Q: What does a collision-limit estimate on r2SCAN-D4//PBE0-D3(BJ) give for the gas-phase reaction Si(OMe)3(O2CH) → Si(OMe)3 + O2CH (remark: not checked against measurements)?
A: The common logarithm of an upper bound on the high-pressure-limit rate constant in s⁻¹ at 200 °C is -33.5, the common logarithm of an upper bound on the high-pressure-limit rate constant in s⁻¹ at 300 °C is -24.3 and the common logarithm of an upper bound on the high-pressure-limit rate constant in s⁻¹ at 400 °C is -17.8.

Task: estimate the a collision-limit estimate on r2SCAN-D4//PBE0-D3(BJ) result for the gas-phase reaction AsCl2(NEt2) → AsCl2 + NEt2 (remark: not checked against measurements).
Answer: common logarithm of an upper bound on the high-pressure-limit rate constant in s⁻¹ at 200 °C -4.9, common logarithm of an upper bound on the high-pressure-limit rate constant in s⁻¹ at 300 °C -0.6 and common logarithm of an upper bound on the high-pressure-limit rate constant in s⁻¹ at 400 °C 2.4

Task: estimate the a collision-limit estimate on PBE0-D3(BJ) result for the gas-phase reaction RuCp(dmpd) → RuCp + dmpd (dmpd: 2,4-dimethylpentadienyl) (remark: not checked against measurements).
Answer: common logarithm of an upper bound on the high-pressure-limit rate constant in s⁻¹ at 200 °C -33.6, common logarithm of an upper bound on the high-pressure-limit rate constant in s⁻¹ at 300 °C -24.1 and common logarithm of an upper bound on the high-pressure-limit rate constant in s⁻¹ at 400 °C -17.4

Task: estimate the a collision-limit estimate on CCSD(T)//PBE0-D3(BJ) result for the gas-phase reaction SiEt2 → SiEt + Et (remark: not checked against measurements).
Answer: common logarithm of an upper bound on the high-pressure-limit rate constant in s⁻¹ at 200 °C -12.5, common logarithm of an upper bound on the high-pressure-limit rate constant in s⁻¹ at 300 °C -6.8 and common logarithm of an upper bound on the high-pressure-limit rate constant in s⁻¹ at 400 °C -2.9

Task: estimate the a collision-limit estimate on PBE0-D3(BJ) result for the gas-phase reaction Si(CH2tBu)F3 → SiF3 + CH2tBu (remark: not checked against measurements).
Answer: common logarithm of an upper bound on the high-pressure-limit rate constant in s⁻¹ at 200 °C -23.8, common logarithm of an upper bound on the high-pressure-limit rate constant in s⁻¹ at 300 °C -16.1 and common logarithm of an upper bound on the high-pressure-limit rate constant in s⁻¹ at 400 °C -10.8

Task: estimate the a collision-limit estimate on r2SCAN-D4//PBE0-D3(BJ) result for the gas-phase reaction Fe(C6H6)(chd) → Fe(chd) + C6H6 (chd: 1,3-cyclohexadiene) (remark: not checked against measurements).
Answer: common logarithm of an upper bound on the high-pressure-limit rate constant in s⁻¹ at 200 °C -8.4, common logarithm of an upper bound on the high-pressure-limit rate constant in s⁻¹ at 300 °C -3.4 and common logarithm of an upper bound on the high-pressure-limit rate constant in s⁻¹ at 400 °C 0.1

Q: What does a collision-limit estimate on CCSD(T)//PBE0-D3(BJ) give for the gas-phase reaction SiMe3(NHtBu) → SiMe3 + NHtBu (remark: not checked against measurements)?
A: The common logarithm of an upper bound on the high-pressure-limit rate constant in s⁻¹ at 200 °C is -27.1, the common logarithm of an upper bound on the high-pressure-limit rate constant in s⁻¹ at 300 °C is -18.9 and the common logarithm of an upper bound on the high-pressure-limit rate constant in s⁻¹ at 400 °C is -13.1.

Task: estimate the a collision-limit estimate on ωB97M(2)//PBE0-D3(BJ) result for the gas-phase reaction ScCp2(SiH3) → ScCp2 + SiH3 (remark: not checked against measurements).
Answer: common logarithm of an upper bound on the high-pressure-limit rate constant in s⁻¹ at 200 °C -9.9, common logarithm of an upper bound on the high-pressure-limit rate constant in s⁻¹ at 300 °C -5.1 and common logarithm of an upper bound on the high-pressure-limit rate constant in s⁻¹ at 400 °C -1.7

Q: What does a collision-limit estimate on PBE0-D3(BJ) give for the gas-phase reaction LaCp2(NHMe) → LaCp2 + NHMe (remark: not checked against measurements)?
A: The common logarithm of an upper bound on the high-pressure-limit rate constant in s⁻¹ at 200 °C is -20.1, the common logarithm of an upper bound on the high-pressure-limit rate constant in s⁻¹ at 300 °C is -13.4 and the common logarithm of an upper bound on the high-pressure-limit rate constant in s⁻¹ at 400 °C is -8.8.

Task: estimate the a collision-limit estimate on ωB97M-V//PBE0-D3(BJ) result for the gas-phase reaction W(OEt)5 → W(OEt)4 + OEt (remark: not checked against measurements).
Answer: common logarithm of an upper bound on the high-pressure-limit rate constant in s⁻¹ at 200 °C -14.3, common logarithm of an upper bound on the high-pressure-limit rate constant in s⁻¹ at 300 °C -8.4 and common logarithm of an upper bound on the high-pressure-limit rate constant in s⁻¹ at 400 °C -4.2

Q: What does a collision-limit estimate on PBE0-D3(BJ) give for the gas-phase reaction Ca(nacnac)2 → Ca(nacnac) + nacnac (nacnac: N,N'-dimethyl-2,4-pentanediiminato) (remark: not checked against measurements)?
A: The common logarithm of an upper bound on the high-pressure-limit rate constant in s⁻¹ at 200 °C is -24.6, the common logarithm of an upper bound on the high-pressure-limit rate constant in s⁻¹ at 300 °C is -16.7 and the common logarithm of an upper bound on the high-pressure-limit rate constant in s⁻¹ at 400 °C is -11.1.

Q: What does a collision-limit estimate on ωB97M(2)//PBE0-D3(BJ) give for the gas-phase reaction Zr(NMe2)3(Me-amd) → Zr(NMe2)2(Me-amd) + NMe2 (Me-amd: N,N'-dimethylacetamidinato) (remark: not checked against measurements)?
A: The common logarithm of an upper bound on the high-pressure-limit rate constant in s⁻¹ at 200 °C is -19.4, the common logarithm of an upper bound on the high-pressure-limit rate constant in s⁻¹ at 300 °C is -12.5 and the common logarithm of an upper bound on the high-pressure-limit rate constant in s⁻¹ at 400 °C is -7.7.

Task: estimate the a collision-limit estimate on PBE0-D3(BJ) result for the gas-phase reaction InH2(OiPr) → InH(OiPr) + H (remark: not checked against measurements).
Answer: common logarithm of an upper bound on the high-pressure-limit rate constant in s⁻¹ at 200 °C -14.1, common logarithm of an upper bound on the high-pressure-limit rate constant in s⁻¹ at 300 °C -8.8 and common logarithm of an upper bound on the high-pressure-limit rate constant in s⁻¹ at 400 °C -5.0

Q: What does a collision-limit estimate on r2SCAN-D4//PBE0-D3(BJ) give for the gas-phase reaction BH2(nPr) → BH2 + nPr (remark: not checked against measurements)?
A: The common logarithm of an upper bound on the high-pressure-limit rate constant in s⁻¹ at 200 °C is -25.3, the common logarithm of an upper bound on the high-pressure-limit rate constant in s⁻¹ at 300 °C is -17.6 and the common logarithm of an upper bound on the high-pressure-limit rate constant in s⁻¹ at 400 °C is -12.2.

Q: What does a collision-limit estimate on ωB97M(2)//PBE0-D3(BJ) give for the gas-phase reaction Hf(OMe)3(OtBu) → Hf(OMe)2(OtBu) + OMe (remark: not checked against measurements)?
A: The common logarithm of an upper bound on the high-pressure-limit rate constant in s⁻¹ at 200 °C is -33.4, the common logarithm of an upper bound on the high-pressure-limit rate constant in s⁻¹ at 300 °C is -23.9 and the common logarithm of an upper bound on the high-pressure-limit rate constant in s⁻¹ at 400 °C is -17.3.

Q: What does a collision-limit estimate on CCSD(T)//PBE0-D3(BJ) give for the gas-phase reaction [In(vinyl)Cl2]2 → 2 In(vinyl)Cl2 (remark: not checked against measurements)?
A: The common logarithm of an upper bound on the high-pressure-limit rate constant in s⁻¹ at 200 °C is 4.9, the common logarithm of an upper bound on the high-pressure-limit rate constant in s⁻¹ at 300 °C is 7.4 and the common logarithm of an upper bound on the high-pressure-limit rate constant in s⁻¹ at 400 °C is 9.1.

Task: estimate the a collision-limit estimate on ωB97M(2)//PBE0-D3(BJ) result for the gas-phase reaction AlH3(PH3) → AlH3 + PH3 (remark: not checked against measurements).
Answer: common logarithm of an upper bound on the high-pressure-limit rate constant in s⁻¹ at 200 °C 10.3, common logarithm of an upper bound on the high-pressure-limit rate constant in s⁻¹ at 300 °C 11.3 and common logarithm of an upper bound on the high-pressure-limit rate constant in s⁻¹ at 400 °C 11.9

Q: What does a collision-limit estimate on PBE0-D3(BJ) give for the gas-phase reaction PtI3 → PtI2 + I (remark: not checked against measurements; spin-orbit coupling is treated only roughly)?
A: The common logarithm of an upper bound on the high-pressure-limit rate constant in s⁻¹ at 200 °C is -0.1, the common logarithm of an upper bound on the high-pressure-limit rate constant in s⁻¹ at 300 °C is 2.5 and the common logarithm of an upper bound on the high-pressure-limit rate constant in s⁻¹ at 400 °C is 4.3.

Q: What does a collision-limit estimate on PBE0-D3(BJ) give for the gas-phase reaction CoF → Co + F (remark: not checked against measurements)?
A: The common logarithm of an upper bound on the high-pressure-limit rate constant in s⁻¹ at 200 °C is -30.2, the common logarithm of an upper bound on the high-pressure-limit rate constant in s⁻¹ at 300 °C is -22.3 and the common logarithm of an upper bound on the high-pressure-limit rate constant in s⁻¹ at 400 °C is -16.6.

Task: estimate the a collision-limit estimate on r2SCAN-D4//PBE0-D3(BJ) result for the gas-phase reaction Ti(NMe2)3(OH) → Ti(NMe2)3 + OH (remark: not checked against measurements).
Answer: common logarithm of an upper bound on the high-pressure-limit rate constant in s⁻¹ at 200 °C -36.8, common logarithm of an upper bound on the high-pressure-limit rate constant in s⁻¹ at 300 °C -27.4 and common logarithm of an upper bound on the high-pressure-limit rate constant in s⁻¹ at 400 °C -20.8

Q: What does a collision-limit estimate on r2SCAN-D4//PBE0-D3(BJ) give for the gas-phase reaction Mo(iBu)Cl5 → MoCl5 + iBu (remark: not checked against measurements; at the collision or kT/h limit)?
A: The common logarithm of an upper bound on the high-pressure-limit rate constant in s⁻¹ at 200 °C is 13.0 and the common logarithm of an upper bound on the high-pressure-limit rate constant in s⁻¹ at 300 °C is 13.1.

Q: What does a collision-limit estimate on r2SCAN-D4//PBE0-D3(BJ) give for the gas-phase reaction MoO2Et2 → MoO2Et + Et (remark: not checked against measurements)?
A: The common logarithm of an upper bound on the high-pressure-limit rate constant in s⁻¹ at 200 °C is -8.1, the common logarithm of an upper bound on the high-pressure-limit rate constant in s⁻¹ at 300 °C is -3.3 and the common logarithm of an upper bound on the high-pressure-limit rate constant in s⁻¹ at 400 °C is 0.1.

Q: What does a collision-limit estimate on r2SCAN-D4//PBE0-D3(BJ) give for the gas-phase reaction SiHCl3 → SiHCl2 + Cl (remark: not checked against measurements)?
A: The common logarithm of an upper bound on the high-pressure-limit rate constant in s⁻¹ at 200 °C is -32.0, the common logarithm of an upper bound on the high-pressure-limit rate constant in s⁻¹ at 300 °C is -23.3 and the common logarithm of an upper bound on the high-pressure-limit rate constant in s⁻¹ at 400 °C is -17.3.

Task: estimate the a collision-limit estimate on ωB97M-V//PBE0-D3(BJ) result for the gas-phase reaction AlBr3(NHMe2) → AlBr3 + HNMe2 (remark: not checked against measurements).
Answer: common logarithm of an upper bound on the high-pressure-limit rate constant in s⁻¹ at 200 °C -0.8, common logarithm of an upper bound on the high-pressure-limit rate constant in s⁻¹ at 300 °C 2.6 and common logarithm of an upper bound on the high-pressure-limit rate constant in s⁻¹ at 400 °C 5.0

Task: estimate the a collision-limit estimate on CCSD(T)//PBE0-D3(BJ) result for the gas-phase reaction CoCl → Co + Cl (remark: not checked against measurements; a large T1 diagnostic).
Answer: common logarithm of an upper bound on the high-pressure-limit rate constant in s⁻¹ at 200 °C -19.8, common logarithm of an upper bound on the high-pressure-limit rate constant in s⁻¹ at 300 °C -13.7 and common logarithm of an upper bound on the high-pressure-limit rate constant in s⁻¹ at 400 °C -9.4

Q: What does a collision-limit estimate on ωB97M(2)//PBE0-D3(BJ) give for the gas-phase reaction Ir(hfac)(chd) → Ir(chd) + hfac (chd: 1,3-cyclohexadiene, hfac: hexafluoroacetylacetonato) (remark: not checked against measurements)?
A: The common logarithm of an upper bound on the high-pressure-limit rate constant in s⁻¹ at 200 °C is -38.9, the common logarithm of an upper bound on the high-pressure-limit rate constant in s⁻¹ at 300 °C is -28.2 and the common logarithm of an upper bound on the high-pressure-limit rate constant in s⁻¹ at 400 °C is -20.8.

Task: estimate the a collision-limit estimate on ωB97M(2)//PBE0-D3(BJ) result for the gas-phase reaction BMe2(OSiH3) → BMe2 + OSiH3 (remark: not checked against measurements).
Answer: common logarithm of an upper bound on the high-pressure-limit rate constant in s⁻¹ at 200 °C -50.5, common logarithm of an upper bound on the high-pressure-limit rate constant in s⁻¹ at 300 °C -38.4 and common logarithm of an upper bound on the high-pressure-limit rate constant in s⁻¹ at 400 °C -29.8

Task: estimate the a collision-limit estimate on PBE0-D3(BJ) result for the gas-phase reaction GaCl2I → GaClI + Cl (remark: not checked against measurements).
Answer: common logarithm of an upper bound on the high-pressure-limit rate constant in s⁻¹ at 200 °C -25.4, common logarithm of an upper bound on the high-pressure-limit rate constant in s⁻¹ at 300 °C -18.0 and common logarithm of an upper bound on the high-pressure-limit rate constant in s⁻¹ at 400 °C -12.8

Q: What does a collision-limit estimate on ωB97M-V//PBE0-D3(BJ) give for the gas-phase reaction Zr(NMe2)3(OiPr) → Zr(NMe2)3 + OiPr (remark: not checked against measurements)?
A: The common logarithm of an upper bound on the high-pressure-limit rate constant in s⁻¹ at 200 °C is -35.4, the common logarithm of an upper bound on the high-pressure-limit rate constant in s⁻¹ at 300 °C is -25.9 and the common logarithm of an upper bound on the high-pressure-limit rate constant in s⁻¹ at 400 °C is -19.1.

Q: What does a collision-limit estimate on ωB97M-V//PBE0-D3(BJ) give for the gas-phase reaction Co(allyl)(CO)3 → Co(CO)3 + allyl (remark: not checked against measurements; unsure, as CCSD(T) disagrees)?
A: The common logarithm of an upper bound on the high-pressure-limit rate constant in s⁻¹ at 200 °C is -3.0, the common logarithm of an upper bound on the high-pressure-limit rate constant in s⁻¹ at 300 °C is 1.0 and the common logarithm of an upper bound on the high-pressure-limit rate constant in s⁻¹ at 400 °C is 3.8.

Task: estimate the a collision-limit estimate on r2SCAN-D4//PBE0-D3(BJ) result for the gas-phase reaction SiCp(NMe2)3 → SiCp(NMe2)2 + NMe2 (remark: not checked against measurements).
Answer: common logarithm of an upper bound on the high-pressure-limit rate constant in s⁻¹ at 200 °C -18.9, common logarithm of an upper bound on the high-pressure-limit rate constant in s⁻¹ at 300 °C -12.0 and common logarithm of an upper bound on the high-pressure-limit rate constant in s⁻¹ at 400 °C -7.1

Task: estimate the a collision-limit estimate on ωB97M-V//PBE0-D3(BJ) result for the gas-phase reaction SeHMe → SeMe + H (remark: not checked against measurements).
Answer: common logarithm of an upper bound on the high-pressure-limit rate constant in s⁻¹ at 200 °C -18.2, common logarithm of an upper bound on the high-pressure-limit rate constant in s⁻¹ at 300 °C -12.3 and common logarithm of an upper bound on the high-pressure-limit rate constant in s⁻¹ at 400 °C -8.0